Computed values

CoNiCu in Imm2; PBEsol; formation energy 0.09 eV per atom
TiP-type zirconium monophosphide; PET-MAD-S 1.6 (machine-learned potential); formation energy -1.57 eV per atom
Ag2CuSc in P4mm; r2SCAN; formation energy -0.13 eV per atom
CdIr2Y2 in Immm; r2SCAN; formation energy -0.77 eV per atom
Mg2KRbSb2 in P4mm; PBEsol+D3(BJ); formation energy -0.61 eV per atom
CrAuO2 in R-3m; r2SCAN (remark: not the ground state); formation energy -1.59 eV per atom
TaBaO3 in Pm-3m; LDA; formation energy -3.53 eV per atom
MgCa3C4N8 in R-3m; PET-OMAD-S (machine-learned potential); formation energy -0.88 eV per atom
Cu5Pb in R32; SevenNet-0 (machine-learned potential); formation energy 0.21 eV per atom
BiMg4PN6 in Cm; LAK (remark: doubtful: it includes the strain energy of another functional's geometry); formation energy -0.63 eV per atom
BaSrSi in F-43m; RPA@r2SCAN; formation energy -0.38 eV per atom
IrTa2Ti in P42/mmc; LAK; formation energy -0.61 eV per atom